Calculated properties

We ran r²SCAN on FeSi-type TcSi and found that its DOS(E_F) is 0.68 per eV per atom.

We ran r²SCAN on orthorhombic Sc7Co2S2 [Imm2] and found that its Co-site V_zz is 6.31 ×10²¹ V/m², its η of the EFG at Co is 0.87, its Co quadrupolar coupling magnitude is 64.1 MHz and its highest zero-field quadrupole resonance frequency of the Co nuclei is 12.6 MHz.

When monoclinic Ni2I3Br [C2/m] is calculated with r2SCAN+U+rVV10, the ΔE_hull is 12 meV/atom, the calculated density is 5.58 g cm⁻³ and the E_form (SOC) is -0.353 eV atom⁻¹.

We ran r²SCAN on Ba3Ge2B6O16 [P-1] and found that its Ba 5p orbital occupancy per atom is 5.9, its occupied Ba 5p band centre relative to the VBM is -10.24 eV, its Ge 4s orbital occupancy per atom is 0.6, its occupied Ge 4s band centre relative to the VBM is -8.26 eV, its Ge 4p orbital occupancy per atom is 1.0 and its occupied Ge 4p band centre relative to the VBM is -4.98 eV.

When Sc2HfP [Cmcm] is calculated with r²SCAN, the reflectivity for light of wavelength 450 nm is 41 %, the reflectivity for light of wavelength 550 nm is 51 %, the reflectivity for light of wavelength 633 nm is 50 % and the reflectivity for light of wavelength 650 nm is 49 %.

When BaInGeF [P4/nmm] is calculated with r2SCAN+rVV10, the shortest Ba–F distance is 2.65 Å and the shortest In–Ge distance is 2.83 Å.

We ran r²SCAN on tetragonal GdCo2B2C [I4/mmm] and found that its L* value is 80, its CIE a* is -1, its b* value is 1 and its C*_ab is 2.

We ran r2SCAN+rVV10 on monoclinic K2GeTeS2 [C2/m] and found that its effective hole mass parallel to b is 0.94 m0, its m* of holes at 5° from the c-axis is 1.0 m0 and its effective hole mass along a direction tilted 5° from the normal to the b–c plane is 2.0 m0.

We ran r2SCAN+rVV10 on Cu(O2)F [C2221] and found that its Cu 3d orbital occupancy per atom is 9.2, its barycentre of the filled part of the Cu 3d band referenced to the Fermi energy is -2.55 eV, its O 2p orbital occupancy per atom is 4.1, its barycentre of the filled part of the O 2p band referenced to the Fermi energy is -5.44 eV, its F 2p orbital occupancy per atom is 5.7 and its barycentre of the filled part of the F 2p band referenced to the Fermi energy is -4.50 eV.

We ran r²SCAN on V2Ir9Cu [P4/mmm] and found that its V 3d orbital occupancy per atom is 3.8, its barycentre of the filled part of the V 3d band referenced to the Fermi energy is -2.60 eV, its Ir 5d orbital occupancy per atom is 7.9, its barycentre of the filled part of the Ir 5d band referenced to the Fermi energy is -3.58 eV, its Cu 3d orbital occupancy per atom is 9.6 and its barycentre of the filled part of the Cu 3d band referenced to the Fermi energy is -2.99 eV.

When orthorhombic BaAg2GaO4 [I222] is calculated with r²SCAN, the formation enthalpy is -1.5 eV atom⁻¹.

When rhombohedral NiCoCm2O6 [R-3] is calculated with HSE, the calculated band gap E_g is 1.5 eV.

When orthorhombic Na2CoS2 [Ibam] is calculated with r²SCAN, the Co 3d orbital occupancy per atom is 7.5, the occupied Co 3d band centre relative to the VBM is -2.46 eV, the S 3p orbital occupancy per atom is 5.1 and the occupied S 3p band centre relative to the VBM is -2.92 eV.

When PdPt2F9 [C2] is calculated with r²SCAN, the Pd 4d orbital occupancy per atom is 8.6, the occupied Pd 4d band centre relative to the VBM is -1.26 eV, the Pt 5d orbital occupancy per atom is 7.5, the occupied Pt 5d band centre relative to the VBM is -4.64 eV, the F 2p orbital occupancy per atom is 5.5 and the occupied F 2p band centre relative to the VBM is -5.54 eV.

We ran r²SCAN on tetragonal ScVSn [P4/nmm] (remark: elastically unstable) and found that its elastic modulus c11 is 72.1 GPa, its elastic modulus c12 is 104 GPa, its elastic modulus c13 is 59.0 GPa, its elastic modulus c33 is 167 GPa, its elastic modulus c44 is 46.0 GPa and its elastic modulus c66 is 90.0 GPa.

We ran r2SCAN+rVV10 on tetragonal CsPbBrCl2 [P4/mbm] and found that its conduction-band effective mass is 0.26 m0.